compound	symmetry	functional	softest optical mode frequency at q = 0 (negative if unstable) [cm^-1]
RuPt4Zn	P4/mmm, No. 123	PBEsol	63.85